Computed values

With PBEsol, we obtain for In2GaAlN4 in R3m a theoretical smallest direct gap of 0.302 eV.

With PBE0@PBE, we obtain for a (0001)-oriented α-quartz beryllium difluoride surface (10.4 Å thick film) a theoretical smallest direct gap of 10.22 eV.